We ran LDA on Al2 Co3 Nb4 Ni3 (space group Pm) (remark: doubtful: it includes the strain energy of another functional's geometry) and found that its Nb2Co3Al–Nb2Ni3Al mixing energy (P63/mmc endmembers as reference) is -7.463 meV/atom.